First-principles data

Q: What does EAM (force field) give for intermetallic NiAgCu<sub>4</sub>Al<sub>2</sub> (No. 160) (+0.8% uniaxial strain parallel to [11-20])?
A: The volume is 14 Å³/atom.